Calculated properties

crystal; space group; functional; remark; calculated energy band gap [eV]
monoclinic LaThN2I; P21/m; HISS+SOC; -; 3.30
tetragonal ZnTl2Se4; P-42m; DFT (PBEsol); doubtful: the gap is so narrow that the bands may be crossed or inverted; 0.05